Ta(CH<sub>3</sub>O)<sub>2</sub>Br<sub>3</sub> + CH<sub>3</sub>OH → Ta(CH<sub>3</sub>O)<sub>3</sub>Br<sub>2</sub> + HBr (gas-phase protonolysis)
functional: ωB97X-D3(BJ)
entropy of the singlet transition state relative to the separated reactants at 298 K and 1 bar: -169.6 J/(mol K)
change in zero-point energy on going from the free reactants to the singlet transition state: -8.5 kJ/mol

W(CH<sub>3</sub>O)F<sub>5</sub> + CH<sub>3</sub>OH → W(CH<sub>3</sub>O)<sub>2</sub>F<sub>4</sub> + HF (gas-phase protonolysis)
functional: ωB97X-D3(BJ)
entropy of the singlet transition state relative to the separated reactants at 298 K and 1 bar: -186.2 J/(mol K)
change in zero-point energy on going from the free reactants to the singlet transition state: 1.8 kJ/mol

gas-phase protolysis Ni(dmap)2 + N2H4 → Ni(NH2NH)(dmap) + Hdmap, Hdmap: 1-dimethylamino-2-propanol, dmap: 1-dimethylamino-2-propoxide
functional: ωB97X-D3(BJ)
remark: spin-contaminated
entropy of the singlet transition state relative to the separated reactants at 298 K and 1 bar: -160.5 J/(mol K)
change in zero-point energy on going from the free reactants to the singlet transition state: -8.1 kJ/mol

gas-phase abstraction by Cl from the nickel complex Ni(tmeda)Cl<sub>2</sub>, yielding Ni(CH<sub>3</sub>N(CH<sub>3</sub>)CH<sub>2</sub>CHN(CH<sub>3</sub>)CH<sub>3</sub>)Cl<sub>2</sub> and HCl, tmeda: tetramethylethylenediamine
functional: ωB97X-D3(BJ)
remark: spin-contaminated
entropy of activation at 298 K and 1 bar (doublet pathway, from separated reactants): -119.4 J/(mol K)
ΔZPE‡ (doublet, relative to separated reactants): -18.2 kJ/mol